First-principles data

r2SCAN+rVV10 predicts that the reaction [C4H9S]* + Al(iBu)3 → iBu* + [C4H9S]Al(iBu)2 (Al(iBu)3 = triisobutylaluminium) at a full inhibitor layer of butanethiol (bound by BuSH → C4H9S* + ½ H2; 5.7 per nm²), less one molecule per cell, on bare Ru(0001) slab (surface cell area 1.57 nm²) (remark: an inhibitor lifts off the surface, over an unknown barrier; an unconfirmed saddle) has a Bader charge of the reacting Ru atom at the transition state of 0.09 e, a Bader charge of the reacting S atom at the transition state of -0.79 e, a Bader charge of the reacting Al atom at the transition state of 2.29 e and a Bader charge of the reacting C atom at the transition state of -0.49 e.

ωB97M-V//r2SCAN+rVV10 predicts that (cyclopentadienyl)tris(dimethylamido)hafnium adsorbed on NH2-covered SiO2(101) in the α-cristobalite phase with an areal density of 4.9 NH2/nm² (surface cell area 1.63 nm²) (remark: not checked against measurements; the slab has a lower form; the surface is metastable, as it has a lower form) has a molecular adsorption energy (negative if bound) of -0.98 eV.